oxygen vacancy (V_O) in a-InGaZnO₄, independent structural model 4 with 168 atoms; HSE06 (relaxed in HSE06) (remark: a learned potential made the glass; not checked against measurements; the RPA puts such levels lower in energy); transition level below conduction band (+2/0, between each charge's most stable site): -0.21 eV
ZnO (P63mc), Cu on Zn's site at the prismatic stacking fault on (11-20), with a shift of 1/2[1-101], charge -1; r2SCAN (remark: not checked against measurements; the charge may not stay on the guest); segregation energy (on the site nearest the fault plane, negative if bound): -0.358 eV
fourth intermediate in the aqueous cleavage of the Si-N bond of Si(NH2)F2-NHSiH3 (a cluster model of silicon nitride) by acid hydrolysis with H3O⁺, 3 further explicit waters, etchant at 1 mol/L, associative path; at this point: adduct; B3LYP-D4/C-PCM; Si-N distance (bond to the leaving group): 1.947 Å
gas-phase reaction e + AlFCl₂ → AlFCl + Cl⁺ + 2e; B2GP-PLYP-D3(BJ)//ωB97X-D3(BJ) (remark: not checked against measurements); thermochemical threshold energy at 0 K: 17.79 eV
free pair of neutral silicon and ruthenium atoms, lowest-lying electronic state obtained; scalar-relativistic r2SCAN; highest occupied orbital energy (0.2 Å apart): -5.42 eV; highest occupied orbital energy (0.25 Å apart): -5.24 eV; highest occupied orbital energy (0.3 Å apart): -5.06 eV; highest occupied orbital energy (0.35 Å apart): -4.89 eV; highest occupied orbital energy (0.4 Å apart): -4.21 eV; highest occupied orbital energy (0.45 Å apart): -4.27 eV
(100)-oriented HfF₄ surface, reaction Hf* + 4 F* + 2 Hhfac(g) → Hf vacancy + HfF2(hfac)2(g) + 2 HF(g) at a top Hf atom (originally bonded to 6 F), simulation cell with a 1.52 nm² cross-section parallel to the surface; HSE06-D3(BJ)//r2SCAN+rVV10 (remark: r2SCAN+rVV10 missed its lab check on which materials etch); overall reaction energy per atom removed: 2.78 eV
RuSi (No. 221), O bound to the Ru vacancy; RPBE on rescaled r2SCAN geometries (remark: not checked against measurements); log10 of the vacancies per host atom needed to trap half of the O (100 °C): -33.2; log10 of the vacancies per host atom needed to trap half of the O (400 °C): -18.6; log10 of the vacancies per host atom needed to trap half of the O (800 °C): -11.9
amorphous In-Ga-Zn-O (In:Ga:Zn = 3:1:2), O atom (bonded to 1 In and 2 Zn; 3.49 Å from the defect) at an O vacancy holding one H (charge +1; as H on metal; the missing O was bonded to 3 In and 1 Ga; nearest metals In at 2.0 Å, In at 2.2 Å, In at 2.3 Å, Ga at 2.8 Å and Zn at 3.2 Å); LAK on r2SCAN geometries (remark: such values missed their lab check; a learned potential made the glass); quadrupole coupling C_Q of ¹⁷O: 3.94 MHz